DFT results

an intermediate minimum on the potential energy surface for the gas-phase oxidative addition Ni(CO)3 + H2 → NiH2(CO)3 (in the singlet state, with the new bonds and those yet to be cleaved) was studied in ωB97X-V, where its Σq_Hirshfeld (atoms of reactant 1) equals -0.06 e.